DFT results

Calculations on WNb2Al [P4/mmm] with PBEsol+DMFT yield a largest long-lived d-shell local moment in the paramagnetic state of 0.124 μ_B, a largest instantaneous d-shell magnetic moment of 1.733 μ_B and a quasi-particle mass in units of the bare band mass of 1.085. Calculations on ZrNbAl<sub>2</sub>Ga<sub>2</sub> [Imm2] with PBEsol+DMFT yield a largest long-lived d-shell local moment in the paramagnetic state of 0.057 μ_B, a largest instantaneous d-shell magnetic moment of 1.738 μ_B and a quasi-particle mass in units of the bare band mass of 1.042.